Simulation summary

crystal, space group, system, theory, remark, result
Ti2Nb2C3(001) surface, C2/m, slab thickness = 15.8 Å, DFT (PBEsol), -, density of states within about 0.2 eV of the Fermi energy 0.555 states/eV per atom
AgInSn(110) surface, F-43m, slab thickness = 11.7 Å, HSE06 hybrid DFT, -, density of states within about 0.2 eV of the Fermi energy 0.392 states/eV per atom
HfB12(001) surface, Fm-3m, slab thickness = 3.7 Å, r2SCAN meta-GGA, -, density of states within about 0.2 eV of the Fermi energy 0.435 states/eV per atom
TiSiSb(100) surface, P4/nmm, slab thickness = 7.2 Å, vdW-DF-cx, -, density of states within about 0.2 eV of the Fermi energy 0.704 states/eV per atom
RhPdZnGa, P4mm, "(110) surface, 12.9 Å film", TASK, -, density of states within about 0.2 eV of the Fermi energy 0.260 states/eV per atom
AuF2, Cmce, "atomically thin sheet, 4-layer", DFT-LDA, "doubtful: the k-mesh, or the interpolation on it, may be too coarse", density of states within about 0.2 eV of the Fermi energy 0.414 states/eV per atom
TiTaCu, P4/nmm, "(100) surface, 9.5 Å film", r2SCAN+D3(BJ), -, density of states within about 0.2 eV of the Fermi energy 0.920 states/eV per atom
TiWN, I41md, -, DFT (PBEsol), -, density of states within about 0.2 eV of the Fermi energy 0.565 states/eV per atom; Hill-averaged shear modulus GH 130.2 GPa; Young's modulus (Voigt–Reuss–Hill average) 336.4 GPa; C11 548.8 GPa; C12 156.2 GPa; C13 177.2 GPa
VRu2Zn, Fm-3m, "(110) surface, 4.2 Å film", DFT (PBEsol), -, density of states within about 0.2 eV of the Fermi energy 1.249 states/eV per atom
NiCu3Al3(11-20) surface, R3m, slab thickness = 5.4 Å, HSEsol, -, density of states within about 0.2 eV of the Fermi energy 0.306 states/eV per atom
Pd6AuIn8(11-20) surface, R-3, slab thickness = 7.8 Å, DFT (PBEsol), -, density of states within about 0.2 eV of the Fermi energy 0.422 states/eV per atom
ScAg2Zn, Cmcm, -, mTASK, -, density of states within about 0.2 eV of the Fermi energy 0.481 states/eV per atom
Zr2Ge, I4/mcm, -, DFT-LDA, -, density of states within about 0.2 eV of the Fermi energy 0.537 states/eV per atom
FePdNi, I4mm, "(100) surface, 5.2 Å film", r2SCAN meta-GGA, -, density of states within about 0.2 eV of the Fermi energy 0.774 states/eV per atom; spin polarization near the Fermi level -62.92 %; largest atomic spin magnetic moment 3.184 μ_B
MgFe4Rh5, P4/mmm, "(110) surface, 6.3 Å film", DFT (PBEsol), -, density of states within about 0.2 eV of the Fermi energy 0.863 states/eV per atom; spin polarization near the Fermi level -19.11 %; largest atomic spin magnetic moment 3.235 μ_B
AuCu3-type YPd3(111) surface, -, slab thickness = 4.7 Å, DFT-LDA, -, density of states within about 0.2 eV of the Fermi energy 0.529 states/eV per atom